[PBE] Co3F8Zn (P2/m, No. 10), +1.5% uniaxial strain along [010]: unit-cell parameter a = 4.708 Å, lattice parameter b = 3.270 Å, c lattice constant = 9.416 Å, ρ = 4.516 g/cm^3, average nearest-neighbor distance ⟨dNN⟩ = 2.024 Å, minimum distance from F to its nearest neighbors = 2.016 Å
[PBEsol] BaHf2O6Sr (P4/mmm, No. 123), -1% uniaxial strain along [001]: unit-cell parameter a = 4.141 Å, c lattice constant = 8.184 Å, ρ = 8.022 g/cm^3, average nearest-neighbor distance ⟨dNN⟩ = 2.222 Å, minimum distance from Sr to its nearest neighbors = 2.874 Å, distance from Sr to its farthest first-shell neighbor = 2.928 Å
[PBE] LiNaSc2Se4 (P4/mmm, No. 123): unit-cell parameter a = 5.616 Å, c lattice constant = 5.388 Å, ρ = 4.257 g/cm^3, average nearest-neighbor distance ⟨dNN⟩ = 2.694 Å
[rev-vdW-DF2] W3MoSe5Te3 (P3m1), -1% biaxial strain in the (0001) plane: unit-cell parameter a = 3.359 Å, c lattice constant = 27.09 Å, ρ = 8.938 g/cm^3, average nearest-neighbor distance ⟨dNN⟩ = 2.607 Å, minimum distance from Te to its nearest neighbors = 2.718 Å, distance from Te to its farthest first-shell neighbor = 2.726 Å
[r²SCAN] Cd2HgZnS4 (P3m1), +0.8% biaxial strain in the (0001) plane: unit-cell parameter a = 4.100 Å, c lattice constant = 13.36 Å, ρ = 5.283 g/cm^3, average nearest-neighbor distance ⟨dNN⟩ = 2.476 Å, minimum distance from Cd to its nearest neighbors = 2.531 Å, distance from Cd to its farthest first-shell neighbor = 2.539 Å
[PBEsol] PVO4 (Cmmm): unit-cell parameter a = 6.164 Å, lattice parameter b = 6.264 Å, c lattice constant = 2.662 Å, ρ = 4.714 g/cm^3, average nearest-neighbor distance ⟨dNN⟩ = 1.739 Å, minimum distance from O to its nearest neighbors = 1.660 Å
[PBEsol] AlSb (Pa-3): unit-cell parameter a = 7.518 Å, ρ = 4.650 g/cm^3, average nearest-neighbor distance ⟨dNN⟩ = 2.651 Å [experimental value: AlSb (zincblende, F-43m): density 4.22 g/cm³]
[PBEsol] Sr2RuNbO6 (C2/m): unit-cell parameter a = 9.681 Å, lattice parameter b = 5.579 Å, c lattice constant = 5.618 Å, ρ = 6.250 g/cm^3, average nearest-neighbor distance ⟨dNN⟩ = 2.099 Å, conventional-cell β = 125.4 deg
[PBE] Co4Ge7Hf4 (I4/mmm, No. 139): unit-cell parameter a = 13.20 Å, c lattice constant = 5.209 Å, ρ = 10.67 g/cm^3, average nearest-neighbor distance ⟨dNN⟩ = 2.534 Å, minimum distance from Ge to its nearest neighbors = 2.432 Å, distance from Ge to its farthest first-shell neighbor = 3.142 Å
[PBE+D3(BJ)] BiSb3Se2Te4 (Cm, No. 8): unit-cell parameter a = 19.72 Å, lattice parameter b = 4.218 Å, c lattice constant = 7.308 Å, ρ = 6.842 g/cm^3, average nearest-neighbor distance ⟨dNN⟩ = 2.957 Å, conventional-cell β = 97.22 deg
[PBEsol] Al3EuGa (I-4m2, No. 119): unit-cell parameter a = 4.312 Å, c lattice constant = 10.91 Å, ρ = 4.953 g/cm^3, average nearest-neighbor distance ⟨dNN⟩ = 2.708 Å, minimum distance from Al to its nearest neighbors = 2.511 Å, distance from Al to its farthest first-shell neighbor = 2.611 Å
[PBE+D3(BJ)] MoNbSe4 (P-6m2), -0.8% biaxial strain in the (0001) plane: unit-cell parameter a = 3.323 Å, c lattice constant = 12.63 Å, ρ = 6.939 g/cm^3, average nearest-neighbor distance ⟨dNN⟩ = 2.556 Å, minimum distance from Se to its nearest neighbors = 2.535 Å, distance from Se to its farthest first-shell neighbor = 2.576 Å
[PBE+D3(BJ)] MoReS2Se2 (P3m1, No. 156): unit-cell parameter a = 3.183 Å, c lattice constant = 12.41 Å, ρ = 7.692 g/cm^3, average nearest-neighbor distance ⟨dNN⟩ = 2.437 Å
[rVV10] InSbSeTe2 (R3m, No. 160): unit-cell parameter a = 4.293 Å, c lattice constant = 29.63 Å, ρ = 6.011 g/cm^3, average nearest-neighbor distance ⟨dNN⟩ = 2.993 Å
[PBE] Fe7Ni (Im-3m), +0.8% biaxial strain in the (111) plane: unit-cell parameter a = 5.742 Å, ρ = 7.888 g/cm^3, average nearest-neighbor distance ⟨dNN⟩ = 2.467 Å, minimum distance from Fe to its nearest neighbors = 2.467 Å, distance from Fe to its farthest first-shell neighbor = 2.493 Å, lattice strain Δd/d0 of the (111) planes = -0.394 %
[PBEsol] FeLi2NiO4 (I-4m2, No. 119), +1.6% biaxial strain in the (110) plane: unit-cell parameter a = 4.022 Å, c lattice constant = 8.252 Å, ρ = 4.789 g/cm^3, average nearest-neighbor distance ⟨dNN⟩ = 1.923 Å, minimum distance from Li to its nearest neighbors = 2.017 Å, distance from Li to its farthest first-shell neighbor = 2.254 Å